First-principles data

According to BLYP+D3(BJ), a (001) slab of cubic SrSi2 (8.1 Å film) (remark: doubtful: it includes the strain energy of another functional's geometry) has a γ_surf of 1.22 J m-2.

According to DFT (LDA), a (001) slab of Ba1 C1 O3 (space group Pnma) (13.3 Å film) has a γ_surf of 0.65 J m-2.

According to DFT-PBEsol, a (010) slab of orthorhombic AgInS2 (16.3 Å film) has a γ_surf of 0.39 J m-2.

At the DFT-PBEsol level, a (11-20) slab of Al2 Ga1 P3 (space group P3m1) (7.7 Å film) shows a γ_surf of 0.94 J m-2.

According to PET-OMat-S (machine-learned potential), a (11-20) slab of Bi2 O6 Sr1 (space group P-31m) (11.1 Å film) has a γ_surf of 0.92 J m-2.

At the DFT-PBE level, a (11-20) slab of C1 Ge1 Si1 Sn1 (space group R3m) (3.7 Å film) shows a γ_surf of 0.81 J m-2.

At the DFT (LDA) level, a (100) slab of Ge1 Si1 Ti2 (space group Pmn21) (3.7 Å film) (remark: doubtful: it includes the strain energy of another functional's geometry) shows a γ_surf of 2.06 J m-2.

At the DFT-PBE level, a (0001) slab of beta-Sn3N4 (space group P63/m) (6.9 Å film) (remark: doubtful: it includes the strain energy of another functional's geometry) shows a γ_surf of 1.31 J m-2.